Computed values

GeSi9 (#119), [100] axis strained uniaxially by -1.6% by GFN1-xTB (tight binding) (remark: doubtful) -> m_e* 0.43 m_e
Y2ScGaN4 (#8) by DFT-PBEsol -> m_e* 0.30 m_e